AuInNiSn(112̄0) slab [P3m1], 6.2 Å thick layer / GGA-PBEsol / average nearest-neighbor distance ⟨d_NN⟩ 2.575 Å / height difference between the highest and lowest nuclei in the film 4.112 Å / smallest interatomic separation 2.540 Å